First-principles data

| compound | space group | functional | remark | energy of mixing from BaFe2P2O8 and BaNi2P2O8 in the R-3 structure [meV/atom] |
|---|---|---|---|---|
| rhombohedral BaFeNiP2O8 | R3 | GAM | doubtful: it includes the strain energy of another functional's geometry | 9.287 |